1. CsAgSe [P4/nmm]: SG4 average volume per atom 29.4 Å³ per atom
2. rhombohedral Al₄C₃, -4.5% strain along the [11̄00] axis, no transverse cell relaxation: PBEsol strain energy per atom 26.14 meV/atom, uniaxial normal stress (compression negative) -16.57 GPa
3. CdPtSn₂O₆ [Cmmm], at 3 GPa: rev-vdW-DF2 average volume per atom 12.7 Å³ per atom
4. GaAl₃As₃Sb [Cm], -1% (100) biaxial strain: PBEsol average volume per atom 23.9 Å³ per atom
5. ZnTiO₃ [Pnma]: PBEsol lowest zone-centre optic mode frequency (negative when imaginary) -93.96 cm-1, relative permittivity εr (electronic contribution, averaged over directions) 7.297, orientationally averaged refractive index in the long-wavelength limit 2.701
6. M-type LuTaO₄, -1.6% (001) biaxial strain: r²SCAN50+SOC calculated direct band gap 9.187 eV
7. SrHOI [P6₃mc]: HSE06+BSE n at 589 nm including e–h interaction 2.023
8. InGa₂Sb₂As [Imm2]: r²SCAN (remark: without LO-TO splitting) ω_max(Γ) 249 cm-1
9. Sn₃Si₂ [Imm2], ε_[010] = +1%, uniaxial: HSE12s average volume per atom 28.6 Å³ per atom
10. LuAgSn [P6₃mc], lattice fixed to that of ScAgSn: HSE12 electronic density of states near the Fermi level (within about 0.2 eV) 0.100 states/eV per atom
11. MnRuPdAl [F4̄3m]: WC (remark: not the ground state) electronic density of states near the Fermi level (within about 0.2 eV) 0.556 states/eV per atom, Fermi velocity averaged over the Fermi surface 1.711 10⁵ m/s, spin polarization near the Fermi level 84.90 %, maximum local spin moment 3.321 Bohr magnetons
12. AuF₂ [Cmce], ε_[001] = +2%, uniaxial: r²SCAN+D3(BJ) a-axis lattice constant 5.896 Å, unit cell dimension b 5.850 Å, lattice parameter c 5.305 Å, crystallographic density Dx 8.529 g/cm^3, mean distance to the closest neighbouring atom 2.088 Å, shortest center-to-vertex distance in the F coordination polyhedron 2.088 Å